DFT results

[DFT-HSE06] LiMgTaO4 (space group Cmcm, no. 63): magnetic moment = 0.00 μB per atom
[DFT-r2SCAN] Sc2ZnGa (space group I4/mmm, no. 139): magnetic moment = 0.00 μB per atom
[HSEsol] CsBi2Br7 (space group P42/m, no. 84): magnetic moment = 0.00 μB per atom
[r2SCAN+U+rVV10] Sr2FeO4 (space group Cmce) (remark: the magnetic order is undecided): magnetic moment = 0.57 μB per atom
[DFT-PBE] CsTl4Br5 (space group R-3m, no. 166): magnetic moment = 0.00 μB per atom
[r2SCAN+rVV10] RbCrTi3O8 (space group Cm, no. 8): magnetic moment = 0.00 μB per atom
[DFT-r2SCAN] Ti2NiCu (space group Pmm2, no. 25) (remark: the magnetic order is undecided): magnetic moment = 0.00 μB per atom
[DFT-r2SCAN] Cs2MgF4 (space group I4/mmm, no. 139): magnetic moment = 0.00 μB per atom